Simulation summary

ScZr3N in Pm-3m, interstitial N
functional: r2SCAN
binding energy for single-N insertion: 3.74 eV
volume change on inserting one N atom: 2.4 Å3
change in the cell's net magnetic moment due to a single nitrogen interstitial: 0.00 μ_B

cubic ordered InAs0.875P0.125 in #216, interstitial nitrogen
functional: r²SCAN+rVV10
binding energy for single-N insertion: -2.12 eV
volume change on inserting one N atom: 13.6 Å3
change in the cell's net magnetic moment due to a single nitrogen interstitial: 1 μ_B

orthorhombic Dy2FeN3 in #71, nitrogen interstitial
functional: r2SCAN
remark: may include the filling of a band
binding energy for single-N insertion: -2.62 eV

hexagonal Ta3SiC2 in #194, interstitial nitrogen
functional: r2SCAN
binding energy for single-N insertion: 1.40 eV
volume change on inserting one N atom: 4.6 Å3
change in the cell's net magnetic moment due to a single nitrogen interstitial: 0.00 μ_B

orthorhombic La5RhGa2 in #55, interstitial nitrogen
functional: r2SCAN
binding energy for single-N insertion: 2.18 eV
volume change on inserting one N atom: 0.2 Å3
change in the cell's net magnetic moment due to a single nitrogen interstitial: 0.00 μ_B

tetragonal SiO2 in #122, interstitial nitrogen
functional: r2SCAN
remark: with one O atom pushed out of its site, with the framework broken
binding energy for single-N insertion: -4.27 eV

Rh2As in Pnma, interstitial N
functional: r2SCAN
binding energy for single-N insertion: -2.24 eV
volume change on inserting one N atom: 16.0 Å3
change in the cell's net magnetic moment due to a single nitrogen interstitial: 0.00 μ_B

orthorhombic MgHg2Se2S in #36, interstitial nitrogen
functional: r²SCAN+rVV10
binding energy for single-N insertion: -2.64 eV
volume change on inserting one N atom: 9.3 Å3
change in the cell's net magnetic moment due to a single nitrogen interstitial: 1 μ_B

rhombohedral Hf2CN in #166, nitrogen interstitial
functional: r2SCAN
binding energy for single-N insertion: -2.57 eV
volume change on inserting one N atom: 9.9 Å3
change in the cell's net magnetic moment due to a single nitrogen interstitial: 0.00 μ_B

HfTi2N4 in Cmcm, interstitial N
functional: r2SCAN
binding energy for single-N insertion: -3.10 eV
volume change on inserting one N atom: 8.8 Å3
change in the cell's net magnetic moment due to a single nitrogen interstitial: 0.00 μ_B

monoclinic Ti2V3C4 in #12, interstitial nitrogen
functional: r2SCAN
binding energy for single-N insertion: 2.62 eV
volume change on inserting one N atom: 0.9 Å3
change in the cell's net magnetic moment due to a single nitrogen interstitial: 0.00 μ_B

orthorhombic Ti5Ge4 in #62, interstitial nitrogen
functional: r2SCAN
binding energy for single-N insertion: 0.21 eV
volume change on inserting one N atom: 7.4 Å3
change in the cell's net magnetic moment due to a single nitrogen interstitial: 0.00 μ_B